r²SCAN+rVV10 run on 1T-Ta2CS2 (P-3m1), two-dimensional structure, layer count 2 finished: energy of cleavage = 0.38 J/m^2